Calculated properties

Q: What does DFT-r2SCAN give for the (100) tetragonal Au4Pd2Sr surface (I4/mmm, No. 139) (slab thickness = 10.4 Å)?
A: The vacuum work function is 4.6 eV.